DFT results

The point defect Ir_Al in AlN (aluminium nitride) (charge 0, spin 1, about C3v symmetry, nucleus: N with 3 Al at 1.90 Å and 1 Ir at 2.06 Å, 2.06 Å from the atom with the most spin) was studied in HSE06, where its ¹⁴N HFC principal value Aii (lowest in magnitude) equals 0.19 MHz, its ¹⁴N principal hyperfine coupling constant (middle by magnitude) equals 0.19 MHz, its principal ¹⁴N hyperfine coupling constant of largest magnitude equals -2.26 MHz and its core-polarization correction to the ¹⁴N Fermi-contact hyperfine coupling equals -0.26 MHz.
Within HSE06, the In_Ga–Fe_Ga complex in GaN (gallium mononitride) (charge 0, spin 5/2, about Cs symmetry, nucleus: N with 2 Ga at 1.93 Å, 1 Fe at 1.95 Å and 1 In at 2.10 Å, 1.95 Å from the atom with the most spin) is found to have a ¹⁴N HFC principal value Aii (lowest in magnitude) of 4.67 MHz, a ¹⁴N principal hyperfine coupling constant (middle by magnitude) of 5.12 MHz, a principal ¹⁴N hyperfine coupling constant of largest magnitude of 7.60 MHz and a core-polarization correction to the ¹⁴N Fermi-contact hyperfine coupling of -1.60 MHz.
Within HSE06, the Si_B–O_N complex in zinc-blende boron nitride (charge +1, spin 1/2, about Cs symmetry, nucleus: N with 3 B at 1.56 to 1.57 Å and 1 Si at 1.69 Å, 3.09 Å from the atom with the most spin, mean of 2 alike) (remark: this charge is never the stable one) is found to have a ¹⁴N HFC principal value Aii (lowest in magnitude) of 5.13 MHz, a ¹⁴N principal hyperfine coupling constant (middle by magnitude) of 5.27 MHz, a principal ¹⁴N hyperfine coupling constant of largest magnitude of 8.49 MHz and a core-polarization correction to the ¹⁴N Fermi-contact hyperfine coupling of -0.64 MHz.
Within HSE06, N on O's site next to N on O's site in HfZrO4 [Pc] (polar orthorhombic phase, Hf and Zr in alternate (001) planes, charge +3, spin 1/2, on the O site with 2 Hf and 1 Zr at a mean 2.11 Å and the O site with 2 Hf and 2 Zr at a mean 2.19 Å, about C1 symmetry, nucleus: N with 1 N at 1.17 Å, 2 Hf at 2.26 to 2.70 Å and 1 Zr at 2.42 Å, part of the defect and with the most spin) is found to have a ¹⁴N HFC principal value Aii (lowest in magnitude) of -15.0 MHz, a ¹⁴N principal hyperfine coupling constant (middle by magnitude) of -16.6 MHz, a principal ¹⁴N hyperfine coupling constant of largest magnitude of 59.5 MHz and a core-polarization correction to the ¹⁴N Fermi-contact hyperfine coupling of -25.2 MHz.
Se on N's site in beta-Si3N4 [P63/m] (charge +2, spin 1/2, on the N site with 3 Si at a mean 1.73 Å, about C3h symmetry, nucleus: N with 3 Si at 1.73 Å, 5.76 Å from the atom with the most spin, mean of 2 alike) was studied in HSE06, where its ¹⁴N HFC principal value Aii (lowest in magnitude) equals 0.02 MHz, its ¹⁴N principal hyperfine coupling constant (middle by magnitude) equals 0.02 MHz, its principal ¹⁴N hyperfine coupling constant of largest magnitude equals 2.17 MHz and its core-polarization correction to the ¹⁴N Fermi-contact hyperfine coupling equals -0.66 MHz.
The N_O–Ga_Sn complex in cassiterite (tin(IV) oxide) (charge -1, spin 1/2, about C2v symmetry, nucleus: N with 1 Ga at 2.03 Å and 2 Sn at 2.11 Å, part of the defect and with the most spin) was studied in HSE06, where its ¹⁴N HFC principal value Aii (lowest in magnitude) equals -10.4 MHz, its ¹⁴N principal hyperfine coupling constant (middle by magnitude) equals -11.3 MHz, its principal ¹⁴N hyperfine coupling constant of largest magnitude equals 114 MHz and its core-polarization correction to the ¹⁴N Fermi-contact hyperfine coupling equals -43.0 MHz.
The H_i–N_O complex in θ-aluminium oxide (charge +1, spin 1/2, on the O site with 3 Al at a mean 1.79 Å, about C1 symmetry, nucleus: N with 3 Al at 1.82 to 1.91 Å, part of the defect and with the most spin) was studied in HSE06 (remark: this charge is never the stable one), where its ¹⁴N HFC principal value Aii (lowest in magnitude) equals -15.3 MHz, its ¹⁴N principal hyperfine coupling constant (middle by magnitude) equals -15.6 MHz, its principal ¹⁴N hyperfine coupling constant of largest magnitude equals 104 MHz and its core-polarization correction to the ¹⁴N Fermi-contact hyperfine coupling equals -39.3 MHz.
Within HSE06, Mg on Zr's site next to N on O's site in monoclinic ZrO2 [P21/c] (charge 0, spin 1/2, on the O site with 3 Zr at a mean 2.09 Å, about C1 symmetry, nucleus: N with 1 O at 1.37 Å, 2 Zr at 2.24 to 2.26 Å and 1 Mg at 2.39 Å, part of the defect and with the most spin) is found to have a ¹⁴N HFC principal value Aii (lowest in magnitude) of -5.34 MHz, a ¹⁴N principal hyperfine coupling constant (middle by magnitude) of -8.25 MHz, a principal ¹⁴N hyperfine coupling constant of largest magnitude of 102 MHz and a core-polarization correction to the ¹⁴N Fermi-contact hyperfine coupling of -36.3 MHz.